Relaxed structures from a DFT study of Mg at the coincidence interface of Ir(111) with Ta-terminated WC-type TaN(0001)

They can include metastable forms and reference structures, such as a clean host or a free molecule. Learned potentials proposed many of the starting structures, and made any amorphous part.

A periodic cell (Ir95MgN39Ta52), relaxed in r2SCAN with the first 42 atoms held:
187
Lattice="10.8748 0 0 -5.4374 9.4178 0 -5.4374 3.1393 24.319" pbc="T T T"
N 0.795 2.905 20.418
N 3.692 3.577 20.423
N -1.303 5.081 20.423
N 1.629 5.771 20.401
N -6.347 6.482 20.418
N -0.437 7.926 20.418
N 2.497 8.655 20.423
N -4.267 4.31 20.462
N -3.405 7.219 20.454
N -5.475 9.406 20.454
N -2.546 10.105 20.454
N 0.405 10.814 20.462
N -7.564 11.607 20.462
Ta 5.283 3.018 21.908
Ta -2.583 3.983 21.908
Ta 0.355 4.648 21.879
Ta 3.238 5.229 21.879
Ta -4.751 5.972 21.906
Ta -1.693 6.804 21.905
Ta 1.294 7.435 21.879
Ta -6.691 8.131 21.905
Ta -3.809 8.91 21.89
Ta -0.793 9.563 21.906
Ta -8.689 10.312 21.908
Ta -5.882 11.196 21.906
Ta -3.043 11.796 21.905
Ir 1.629 5.771 24.042
Ir 0.355 3.316 24.122
Ir 3.125 3.526 24.098
Ir -1.063 5.597 24.098
Ir -6.483 5.896 24.122
Ir -5.123 8.137 24.125
Ir 0.139 8.101 24.122
Ir -8.05 8.189 24.098
Ir -2.482 8.158 24.125
Ir -3.821 10.435 24.125
Ir -3.694 5.772 24.177
Ir -6.584 10.38 24.177
Ir -1.148 10.579 24.177
Ir -2.432 3.304 24.312
Ir -5.079 3.487 24.312
Ir -9.352 10.521 24.312
Ir 3.028 1.798 2.134
Ir 5.73 1.82 2.092
Ir 0.278 1.893 2.142
Ir 8.425 1.877 2.091
Ir -1.125 4.215 2.1
Ir 1.646 4.203 2.092
Ir 4.346 4.164 2.098
Ir 7.032 4.186 2.094
Ir -2.506 6.538 2.129
Ir 0.252 6.534 2.086
Ir 5.651 6.539 2.135
Ir 2.976 6.571 2.084
Ir -1.056 8.864 2.134
Ir 1.654 8.922 2.102
Ir 4.36 8.961 2.126
Ir -3.811 8.904 2.199
Ir 4.349 1.046 4.314
Ir 7.074 1.046 4.311
Ir -1.083 1.082 4.315
Ir -2.457 3.422 4.313
Ir 0.268 3.437 4.321
Ir 2.979 3.411 4.323
Ir 5.692 3.4 4.312
Ir -3.833 5.759 4.328
Ir -1.092 5.771 4.324
Ir 1.625 5.76 4.298
Ir 4.321 5.757 4.319
Ir 0.286 8.107 4.324
Ir 2.984 8.117 4.32
Ir 1.627 1.068 4.356
Ir -5.185 8.113 4.356
Ir -2.443 8.111 4.358
Ir -1.1 2.612 6.524
Ir 4.322 2.633 6.522
Ir 7.06 2.611 6.512
Ir -2.429 4.985 6.529
Ir 5.705 4.978 6.527
Ir -3.803 7.331 6.547
Ir -5.185 9.684 6.539
Ir -2.452 9.698 6.546
Ir 0.26 9.695 6.529
Ir 2.982 9.67 6.513
Ir 1.606 2.642 6.557
Ir 0.273 4.983 6.558
Ir 2.968 4.989 6.556
Ir -1.06 7.343 6.566
Ir 1.624 7.326 6.559
Ir 4.323 7.32 6.557
Ir 8.412 1.797 8.695
Ir 2.955 1.85 8.743
Ir 5.645 1.894 8.695
Ir 4.352 4.227 8.744
Ir 7.104 4.193 8.698
Ir -2.431 6.566 8.749
Ir -3.822 8.901 8.749
Ir 4.369 8.864 8.742
Ir 0.235 1.792 8.762
Ir -1.079 4.147 8.756
Ir 1.63 4.198 8.792
Ir 0.232 6.507 8.8
Ir 2.999 6.533 8.789
Ir 5.738 6.545 8.769
Ir -1.146 8.933 8.773
Mg 1.579 8.867 8.795
Ir -2.448 3.295 10.894
Ir 5.753 3.481 10.873
Ir 1.498 10.47 10.909
Ir -3.711 5.723 11.003
Ir -2.482 8.158 11.047
Ir -6.651 10.37 10.997
Ir -1.135 10.569 10.987
Ir 0.317 3.346 11.053
Ir 3.061 3.509 11.066
Ir -1.066 5.606 11.089
Ir 4.359 5.833 11.057
Ir 0.108 8.033 11.145
Ir -5.165 8.089 11.065
Ir 2.837 8.134 11.093
Ir -3.868 10.451 11.057
Ir 1.613 5.774 11.182
Ta -0.454 1.778 13.276
Ta 2.403 2.373 13.288
Ta 5.298 3.035 13.286
Ta -2.576 3.994 13.287
Ta 0.348 4.65 13.325
Ta 3.244 5.226 13.325
Ta -4.738 5.989 13.289
Ta -1.682 6.823 13.289
Ta 1.308 7.449 13.337
Ta 4.182 8.146 13.29
Ta -3.809 8.914 13.283
Ta -0.78 9.594 13.291
Ta 2.187 10.324 13.29
N -2.117 2.196 14.739
N -4.261 4.326 14.736
N -3.401 7.228 14.736
N -5.473 9.407 14.733
N -2.545 10.108 14.734
N 0.405 10.823 14.743
N 0.796 2.904 14.773
N 3.696 3.58 14.775
N -1.298 5.088 14.777
N 1.63 5.774 14.8
N 4.53 6.488 14.778
N -0.433 7.937 14.78
N 2.5 8.671 14.784
Ta 2.469 2.386 16.163
Ta 5.394 3.109 16.16
Ta -2.56 3.853 16.16
Ta 0.372 4.574 16.177
Ta 3.301 5.286 16.178
Ta -4.655 6.014 16.163
Ta -1.722 6.745 16.165
Ta 1.221 7.468 16.182
Ta -6.729 8.196 16.167
Ta -3.807 8.915 16.154
Ta -0.869 9.632 16.164
Ta 2.061 10.371 16.163
Ta -5.895 11.101 16.159
N 0.795 2.875 17.597
N 3.725 3.586 17.599
N -4.234 4.321 17.599
N -1.312 5.055 17.599
N 1.631 5.774 17.601
N -6.316 6.5 17.599
N -3.397 7.222 17.596
N -0.463 7.948 17.599
N 2.479 8.683 17.601
N -5.476 9.404 17.596
N -2.548 10.114 17.596
N 0.384 10.841 17.6
N -7.57 11.581 17.599
Ta 5.392 3.104 19.037
Ta -2.563 3.849 19.037
Ta 0.37 4.571 19.022
Ta 3.299 5.282 19.022
Ta -4.657 6.01 19.033
Ta -1.725 6.741 19.03
Ta 1.219 7.464 19.023
Ta -6.73 8.194 19.031
Ta -3.808 8.912 19.032
Ta -0.87 9.629 19.033
Ta -8.815 10.366 19.038
Ta -5.897 11.098 19.032
Ta -2.969 11.802 19.029

A periodic cell (Ir95MgN39Ta52), relaxed in r2SCAN with the first 42 atoms held:
187
Lattice="10.8748 0 0 -5.4374 9.4178 0 -5.4374 3.1393 24.319" pbc="T T T"
N 0.795 2.905 20.418
N 3.692 3.577 20.423
N -1.303 5.081 20.423
N 1.629 5.771 20.401
N -6.347 6.482 20.418
N -0.437 7.926 20.418
N 2.497 8.655 20.423
N -4.267 4.31 20.462
N -3.405 7.219 20.454
N -5.475 9.406 20.454
N -2.546 10.105 20.454
N 0.405 10.814 20.462
N -7.564 11.607 20.462
Ta 5.283 3.018 21.908
Ta -2.583 3.983 21.908
Ta 0.355 4.648 21.879
Ta 3.238 5.229 21.879
Ta -4.751 5.972 21.906
Ta -1.693 6.804 21.905
Ta 1.294 7.435 21.879
Ta -6.691 8.131 21.905
Ta -3.809 8.91 21.89
Ta -0.793 9.563 21.906
Ta -8.689 10.312 21.908
Ta -5.882 11.196 21.906
Ta -3.043 11.796 21.905
Ir 1.629 5.771 24.042
Ir 0.355 3.316 24.122
Ir 3.125 3.526 24.098
Ir -1.063 5.597 24.098
Ir -6.483 5.896 24.122
Ir -5.123 8.137 24.125
Ir 0.139 8.101 24.122
Ir -8.05 8.189 24.098
Ir -2.482 8.158 24.125
Ir -3.821 10.435 24.125
Ir -3.694 5.772 24.177
Ir -6.584 10.38 24.177
Ir -1.148 10.579 24.177
Ir -2.432 3.304 24.312
Ir -5.079 3.487 24.312
Ir -9.352 10.521 24.312
Ir 3.03 1.812 2.128
Ir 5.734 1.833 2.1
Ir 0.287 1.902 2.136
Ir 8.432 1.886 2.091
Ir -1.121 4.223 2.103
Ir 1.658 4.202 2.093
Ir 4.349 4.175 2.099
Ir 7.035 4.197 2.094
Ir -2.505 6.551 2.131
Ir 0.259 6.55 2.094
Ir 2.981 6.583 2.089
Ir 5.655 6.55 2.138
Ir -1.052 8.879 2.135
Ir 1.66 8.936 2.096
Ir 4.365 8.969 2.129
Ir -3.807 8.917 2.202
Ir -1.084 1.093 4.329
Ir 4.367 1.06 4.334
Ir 7.078 1.069 4.312
Ir -2.441 3.446 4.298
Ir 0.275 3.449 4.32
Ir 2.978 3.433 4.313
Ir 5.697 3.414 4.315
Ir -3.828 5.774 4.331
Ir -1.083 5.786 4.322
Ir 1.632 5.781 4.311
Ir 4.328 5.771 4.324
Ir 0.29 8.111 4.308
Ir 2.992 8.133 4.323
Ir 1.635 1.085 4.358
Ir -5.178 8.133 4.357
Ir -2.438 8.131 4.359
Ir -1.093 2.643 6.526
Ir 4.336 2.662 6.536
Ir 7.078 2.652 6.499
Ir -2.421 5.003 6.521
Ir 5.712 4.99 6.537
Ir -1.063 7.362 6.548
Ir -5.173 9.702 6.549
Ir 0.277 9.705 6.521
Ir 2.976 9.689 6.53
Ir 1.625 2.662 6.553
Ir 0.285 5.004 6.565
Ir 2.987 5.001 6.564
Ir -3.794 7.35 6.551
Ir 4.343 7.333 6.557
Ir 1.626 7.351 6.561
Ir -2.434 9.725 6.557
Ir 8.44 1.821 8.69
Ir 2.923 1.863 8.745
Mg 5.669 1.904 8.706
Ir -1.061 4.181 8.743
Ir -3.744 4.263 8.701
Ir -2.414 6.595 8.745
Ir 0.248 1.823 8.771
Ir 1.653 4.208 8.796
Ir 4.348 4.279 8.763
Ir 0.263 6.572 8.791
Ir 2.988 6.583 8.799
Ir 5.754 6.571 8.773
Ir -3.803 8.928 8.755
Ir -1.118 8.947 8.77
Ir 1.606 8.901 8.754
Ir 4.345 8.898 8.752
Ir -2.435 3.349 10.859
Ir 5.772 3.55 10.906
Ir 1.493 10.568 10.886
Ir 0.33 3.378 11.049
Ir -3.686 5.785 11.008
Ir -5.13 8.13 11.05
Ir 0.195 8.149 11.04
Ir -6.621 10.419 11.009
Ir -1.128 10.624 11.03
Ir 3.091 3.549 11.087
Ir -1.039 5.664 11.071
Ir 4.354 5.913 11.084
Ir -2.443 8.195 11.075
Ir 2.84 8.187 11.102
Ir -3.856 10.482 11.065
Ir 1.63 5.794 11.18
Ta -0.446 1.766 13.287
Ta 2.4 2.368 13.292
Ta 5.291 2.993 13.289
Ta -2.591 3.958 13.279
Ta 0.344 4.646 13.322
Ta 3.236 5.215 13.327
Ta -4.752 5.956 13.287
Ta -1.718 6.783 13.293
Ta 1.286 7.439 13.325
Ta 4.191 8.119 13.294
Ta -3.816 8.906 13.288
Ta -0.814 9.554 13.29
Ta 2.182 10.284 13.268
N -2.129 2.165 14.729
N -4.27 4.301 14.736
N -3.413 7.211 14.737
N -5.478 9.398 14.738
N -2.553 10.097 14.736
N 0.392 10.796 14.738
N 0.792 2.897 14.777
N 3.697 3.568 14.777
N -1.31 5.07 14.774
N 1.625 5.765 14.797
N 4.526 6.474 14.782
N -0.445 7.921 14.777
N 2.492 8.65 14.774
Ta 2.465 2.377 16.165
Ta 5.39 3.094 16.161
Ta -2.567 3.837 16.157
Ta 0.366 4.563 16.176
Ta 3.296 5.274 16.178
Ta -4.661 6 16.163
Ta -1.729 6.731 16.165
Ta 1.214 7.455 16.177
Ta -6.734 8.184 16.166
Ta -3.813 8.903 16.156
Ta -0.874 9.618 16.163
Ta 2.055 10.355 16.156
Ta -5.9 11.089 16.161
N 0.791 2.868 17.598
N 3.722 3.577 17.599
N -4.237 4.312 17.598
N -1.317 5.045 17.597
N 1.626 5.766 17.599
N -6.32 6.491 17.599
N -3.401 7.214 17.596
N -0.466 7.938 17.598
N 2.474 8.674 17.598
N -5.481 9.396 17.596
N -2.552 10.106 17.597
N 0.38 10.831 17.598
N -7.575 11.571 17.596
Ta 5.391 3.099 19.037
Ta -2.565 3.844 19.036
Ta 0.368 4.568 19.021
Ta 3.297 5.278 19.022
Ta -4.659 6.005 19.033
Ta -1.727 6.737 19.03
Ta 1.217 7.46 19.022
Ta -6.732 8.189 19.03
Ta -3.81 8.908 19.033
Ta -0.872 9.624 19.033
Ta -8.817 10.361 19.036
Ta -5.899 11.094 19.032
Ta -2.971 11.798 19.03

A periodic cell (Ir95MgN39Ta52), relaxed in r2SCAN with the first 42 atoms held:
187
Lattice="10.8748 0 0 -5.4374 9.4178 0 -5.4374 3.1393 24.319" pbc="T T T"
N 0.795 2.905 20.418
N 3.692 3.577 20.423
N -1.303 5.081 20.423
N 1.629 5.771 20.401
N -6.347 6.482 20.418
N -0.437 7.926 20.418
N 2.497 8.655 20.423
N -4.267 4.31 20.462
N -3.405 7.219 20.454
N -5.475 9.406 20.454
N -2.546 10.105 20.454
N 0.405 10.814 20.462
N -7.564 11.607 20.462
Ta 5.283 3.018 21.908
Ta -2.583 3.983 21.908
Ta 0.355 4.648 21.879
Ta 3.238 5.229 21.879
Ta -4.751 5.972 21.906
Ta -1.693 6.804 21.905
Ta 1.294 7.435 21.879
Ta -6.691 8.131 21.905
Ta -3.809 8.91 21.89
Ta -0.793 9.563 21.906
Ta -8.689 10.312 21.908
Ta -5.882 11.196 21.906
Ta -3.043 11.796 21.905
Ir 1.629 5.771 24.042
Ir 0.355 3.316 24.122
Ir 3.125 3.526 24.098
Ir -1.063 5.597 24.098
Ir -6.483 5.896 24.122
Ir -5.123 8.137 24.125
Ir 0.139 8.101 24.122
Ir -8.05 8.189 24.098
Ir -2.482 8.158 24.125
Ir -3.821 10.435 24.125
Ir -3.694 5.772 24.177
Ir -6.584 10.38 24.177
Ir -1.148 10.579 24.177
Ir -2.432 3.304 24.312
Ir -5.079 3.487 24.312
Ir -9.352 10.521 24.312
Ir 3.019 1.809 2.13
Ir 5.724 1.829 2.094
Ir 0.275 1.903 2.135
Ir 8.423 1.883 2.094
Ir -1.127 4.219 2.101
Ir 1.641 4.203 2.089
Ir 4.338 4.171 2.098
Ir 7.027 4.194 2.093
Ir -2.511 6.543 2.129
Ir 0.249 6.539 2.087
Ir 5.644 6.547 2.133
Ir 2.969 6.578 2.087
Ir -1.06 8.873 2.135
Ir 1.65 8.93 2.098
Ir 4.355 8.968 2.127
Ir -3.816 8.913 2.199
Ir -1.101 1.083 4.326
Ir 4.349 1.054 4.331
Ir 7.065 1.061 4.305
Ir -2.469 3.433 4.312
Ir 0.258 3.444 4.322
Ir 2.97 3.423 4.321
Ir 5.68 3.414 4.308
Ir -3.846 5.77 4.323
Ir -1.101 5.784 4.324
Ir 1.617 5.777 4.306
Ir 4.311 5.768 4.319
Ir -2.454 8.123 4.349
Ir 0.278 8.118 4.316
Ir 2.976 8.126 4.321
Ir 1.617 1.077 4.352
Ir -5.194 8.124 4.353
Ir -1.114 2.631 6.525
Ir 7.053 2.642 6.49
Ir 1.586 2.66 6.533
Ir 4.308 2.656 6.532
Ir -2.445 4.996 6.516
Ir 5.691 4.995 6.528
Ir -3.815 7.346 6.543
Ir -1.085 7.34 6.529
Ir -5.195 9.694 6.544
Ir -2.467 9.711 6.544
Ir 0.247 9.71 6.531
Ir 2.96 9.676 6.532
Ir 0.257 4.994 6.553
Ir 2.96 5.002 6.564
Ir 1.607 7.342 6.566
Ir 4.322 7.33 6.552
Ir 8.375 1.804 8.706
Ir 2.928 1.876 8.72
Ir 5.666 1.906 8.691
Ir -1.091 4.171 8.75
Ir 7.092 4.222 8.689
Ir -2.437 6.583 8.733
Ir -1.133 8.925 8.739
Ir 4.33 8.891 8.748
Ir 0.224 1.819 8.754
Ir 1.614 4.198 8.793
Ir 4.332 4.244 8.757
Ir 0.242 6.553 8.788
Ir 2.961 6.581 8.797
Ir 5.732 6.57 8.768
Ir -3.816 8.929 8.754
Ir 1.554 8.921 8.771
Ir -2.475 3.327 10.872
Ir 5.745 3.582 10.906
Ir 1.447 10.508 10.927
Mg -1.204 10.638 10.861
Ir -3.71 5.769 10.99
Ir -2.476 8.183 11.043
Ir -6.652 10.405 11.011
Ir 0.299 3.367 11.054
Ir 3.028 3.559 11.066
Ir -1.07 5.648 11.069
Ir 4.334 5.887 11.058
Ir -5.149 8.117 11.062
Ir 0.148 8.071 11.094
Ir 2.799 8.18 11.115
Ir -3.914 10.473 11.058
Ir 1.599 5.8 11.191
Ta -0.444 1.754 13.295
Ta 2.419 2.37 13.283
Ta 5.338 2.989 13.287
Ta -2.556 3.973 13.284
Ta 0.35 4.646 13.324
Ta 3.258 5.218 13.326
Ta -4.742 5.965 13.283
Ta -1.686 6.806 13.293
Ta 1.323 7.437 13.34
Ta -6.666 8.134 13.293
Ta -3.754 8.913 13.283
Ta -0.753 9.511 13.312
Ta 2.195 10.309 13.305
N -2.106 2.18 14.745
N -4.249 4.306 14.734
N -3.396 7.216 14.736
N -5.462 9.403 14.735
N -2.542 10.089 14.748
N 0.81 2.896 14.773
N 3.715 3.561 14.763
N -1.29 5.077 14.78
N 1.642 5.765 14.8
N 4.545 6.476 14.779
N -0.419 7.935 14.78
N 2.514 8.654 14.785
N 0.433 10.797 14.752
Ta 2.48 2.376 16.162
Ta 5.406 3.095 16.161
Ta -2.551 3.843 16.161
Ta 0.381 4.567 16.178
Ta 3.312 5.275 16.176
Ta -4.646 6.002 16.161
Ta -1.716 6.735 16.168
Ta 1.231 7.458 16.185
Ta -6.719 8.186 16.167
Ta -3.799 8.905 16.157
Ta -0.861 9.626 16.166
Ta 2.072 10.359 16.17
Ta -5.884 11.093 16.164
N 0.802 2.869 17.597
N 3.732 3.579 17.597
N -4.228 4.314 17.598
N -1.306 5.048 17.6
N 1.638 5.766 17.601
N -6.31 6.492 17.598
N -3.392 7.215 17.596
N -0.457 7.941 17.601
N 2.485 8.675 17.602
N -5.47 9.398 17.598
N -2.541 10.108 17.598
N 0.389 10.833 17.603
N -7.564 11.575 17.602
Ta 5.395 3.101 19.038
Ta -2.56 3.845 19.038
Ta 0.373 4.568 19.022
Ta 3.303 5.279 19.022
Ta -4.654 6.006 19.033
Ta -1.722 6.738 19.031
Ta 1.222 7.46 19.024
Ta -6.726 8.19 19.031
Ta -3.805 8.909 19.034
Ta -0.867 9.625 19.035
Ta -8.812 10.363 19.041
Ta -5.893 11.095 19.033
Ta -2.966 11.799 19.029

A slab (Ir96MgN39Ta52, net moment 2.3 μB), relaxed in r2SCAN with the first 42 atoms held:
188
Lattice="10.8748 0 0 -5.4374 9.4178 0 0 0 34.94" pbc="T T F"
N 0.794 2.904 13.614
N 3.691 3.576 13.62
N -1.304 5.081 13.62
N 1.628 5.771 13.597
N 4.528 6.481 13.614
N -0.437 7.926 13.614
N 2.497 8.654 13.62
N 2.89 0.687 13.651
N 5.841 1.395 13.658
N 8.748 2.189 13.658
N 6.608 4.309 13.658
N -3.405 7.219 13.651
N 5.399 9.405 13.651
Ta 4.644 0.145 15.103
Ta 7.623 0.894 15.105
Ta -0.446 1.777 15.103
Ta 2.394 2.377 15.102
Ta 5.282 3.017 15.105
Ta 8.292 3.983 15.105
Ta 0.354 4.648 15.075
Ta 3.237 5.228 15.075
Ta 6.123 5.971 15.103
Ta -1.693 6.804 15.102
Ta 1.293 7.435 15.075
Ta 4.184 8.131 15.102
Ta -3.809 8.91 15.086
Ir 1.628 5.771 17.238
Ir 1.616 1.017 17.322
Ir 0.355 3.316 17.318
Ir 3.124 3.526 17.295
Ir -1.064 5.597 17.295
Ir 4.391 5.895 17.318
Ir 0.139 8.101 17.318
Ir 5.751 8.137 17.322
Ir -2.483 8.158 17.322
Ir 2.824 8.189 17.295
Ir 9.727 0.962 17.374
Ir 4.289 1.16 17.374
Ir 7.18 5.771 17.374
Ir 6.96 1.103 17.509
Ir 8.442 3.304 17.509
Ir 5.795 3.487 17.509
Mg 5.814 7.706 4.256
Ta 4.551 0.217 6.502
Ta 7.487 0.936 6.503
Ta -0.464 1.67 6.494
Ta 2.462 2.391 6.501
Ta 5.397 3.119 6.503
Ta 8.323 3.84 6.504
Ta 0.372 4.563 6.495
Ta 3.297 5.284 6.488
Ta 6.241 5.974 6.522
Ta -1.713 6.734 6.492
Ta 1.209 7.459 6.498
Ta 4.099 8.196 6.52
Ta -3.781 8.939 6.523
N 2.894 0.707 7.973
N 5.811 1.423 7.967
N 8.738 2.153 7.965
N 0.79 2.874 7.961
N 3.717 3.593 7.961
N 6.648 4.308 7.974
N -1.3 5.047 7.961
N 1.626 5.769 7.956
N 4.549 6.488 7.957
N -3.382 7.218 7.961
N -0.46 7.943 7.961
N 2.453 8.676 7.969
N 5.39 9.405 7.961
Ta 3.301 5.287 9.349
Ta 4.558 0.215 9.361
Ta 7.485 0.943 9.362
Ta -0.462 1.667 9.358
Ta 2.465 2.389 9.358
Ta 5.392 3.112 9.362
Ta 8.319 3.84 9.362
Ta 0.372 4.564 9.35
Ta 6.226 6.015 9.363
Ta -1.72 6.737 9.355
Ta 1.211 7.462 9.352
Ta 4.142 8.187 9.359
Ta -3.811 8.908 9.364
N 2.886 0.696 10.8
N 5.815 1.421 10.799
N 8.739 2.154 10.799
N 0.792 2.873 10.788
N 3.72 3.591 10.789
N 6.643 4.319 10.801
N -1.306 5.049 10.789
N 1.628 5.77 10.777
N 4.555 6.495 10.788
N -3.395 7.218 10.798
N -0.463 7.943 10.788
N 2.47 8.673 10.79
N 5.393 9.397 10.798
Ta 4.565 0.209 12.232
Ta 7.494 0.944 12.236
Ta -0.461 1.678 12.231
Ta 2.466 2.384 12.226
Ta 5.391 3.104 12.236
Ta 8.312 3.846 12.236
Ta 0.37 4.57 12.212
Ta 3.297 5.282 12.212
Ta 6.218 6.008 12.232
Ta -1.723 6.738 12.226
Ta 1.217 7.46 12.212
Ta 4.142 8.189 12.227
Ta -3.809 8.91 12.234
Ir 0.256 0.257 19.609
Ir 2.977 0.299 19.609
Ir 8.369 0.262 19.647
Ir 1.657 2.651 19.619
Ir 4.362 2.689 19.647
Ir -2.408 4.945 19.648
Ir 0.296 4.965 19.613
Ir 2.993 5.02 19.614
Ir -3.784 7.34 19.609
Ir -1.087 7.307 19.62
Ir 1.597 7.329 19.614
Ir 4.317 7.356 19.619
Ir 5.651 0.264 19.651
Ir -1.048 2.591 19.65
Ir 7.067 2.632 19.712
Ir 5.722 5.043 19.65
Ir 0.29 1.834 21.839
Ir 2.996 1.851 21.842
Ir -1.068 4.182 21.845
Ir 1.646 4.2 21.835
Ir 4.356 4.229 21.845
Ir -2.446 6.55 21.842
Ir 0.262 6.544 21.836
Ir 2.984 6.57 21.835
Ir 5.711 6.579 21.839
Ir -3.807 8.911 21.831
Ir -1.11 8.901 21.839
Ir 1.604 8.903 21.846
Ir 4.343 8.913 21.842
Ir 5.697 1.849 21.86
Ir 8.433 1.836 21.86
Ir 7.075 4.212 21.86
Ir 1.633 1.062 24.075
Ir 4.346 1.057 24.071
Ir 7.067 1.059 24.068
Ir 9.794 1.062 24.071
Ir 0.277 3.417 24.067
Ir 2.991 3.417 24.065
Ir 5.706 3.42 24.069
Ir 8.432 3.417 24.068
Ir -1.089 5.77 24.066
Ir 1.63 5.771 24.056
Ir 4.347 5.777 24.067
Ir 7.064 5.777 24.071
Ir -2.45 8.125 24.075
Ir 0.268 8.122 24.067
Ir 2.989 8.128 24.065
Ir 5.709 8.129 24.075
Ir 0.274 0.279 26.281
Ir 2.991 0.276 26.281
Ir 5.709 0.276 26.278
Ir 8.429 0.278 26.276
Ir -1.085 2.633 26.278
Ir 1.634 2.633 26.278
Ir 4.35 2.632 26.276
Ir 7.069 2.633 26.276
Ir -2.447 4.988 26.276
Ir 0.274 4.986 26.276
Ir 2.99 4.989 26.275
Ir 5.708 4.989 26.278
Ir -3.807 7.343 26.281
Ir -1.088 7.339 26.279
Ir 1.63 7.34 26.276
Ir 4.348 7.344 26.278
Ir 5.71 1.847 28.448
Ir 8.429 1.848 28.448
Ir -1.086 4.201 28.448
Ir 1.635 4.202 28.448
Ir 4.352 4.203 28.448
Ir 7.069 4.203 28.448
Ir 0.272 6.555 28.447
Ir 2.991 6.559 28.447
Ir 1.631 8.912 28.447
Ir 0.274 1.849 28.45
Ir 2.994 1.846 28.451
Ir -2.448 6.556 28.451
Ir 5.708 6.557 28.451
Ir -3.806 8.911 28.453
Ir -1.086 8.909 28.451
Ir 4.351 8.914 28.451
